Calculated properties

According to MS2, Al2AsSb (P-4m2) (uniaxial [110] strain of -1.5%, laterally clamped) has a computed lowest direct band-gap energy E_dir of 1.090 eV.
At the LDA level, TaVWRu (P4mm) shows an electronic density of states near the Fermi level (within about 0.2 eV) of 0.515 states/eV per atom and a mean carrier speed at the Fermi energy of 3.400 10⁵ m/s.
According to PBEsol, ScPdGa (P-6m2) has an average volume per atom of 16.9 A^3/atom.
At the SevenNet-l3i5 (machine-learned potential) level, SrCu2Te2 (P-3m1) (remark: without LO-TO splitting) shows an ω_max(Γ) of 147 cm-1.
At the PBEsol level, HfAuGa (F-43m) shows an elastic stiffness c44 of 72.64 GPa, a Poisson's ratio (Hill) of 0.321, a vL (polycrystal) of 4.119 km s⁻¹, a speed of sound (shear waves, polycrystal) of 2.117 km s⁻¹ and a Debye temperature derived from elastic moduli of 260.7 K.
According to HSE06, K4PdP2S8 (P-1) has an average volume per atom of 27.5 A^3/atom.
At the r²SCAN level, Sn2PtS3Te3 (P3m1) shows an electronic density of states near the Fermi level (within about 0.2 eV) of 0.205 states/eV per atom.
At the r²SCAN level, LaCo2Si (R-3m) (remark: without LO-TO splitting) shows an ω_max(Γ) of 378 cm-1.